KBe4As3 [P4/mmm, tetragonal]
functional: HSE06
theoretical band gap: 1.03 eV

Ag5HCl4 [I4/mmm, tetragonal]
functional: AM05
theoretical band gap: 0.00 eV

C14H24N2NiO15P4 [C2/c]
functional: DD-r2SCANH
theoretical band gap: 5.47 eV

Co4PtAl3 [P4mm, tetragonal]
functional: AM05
theoretical band gap: 0.00 eV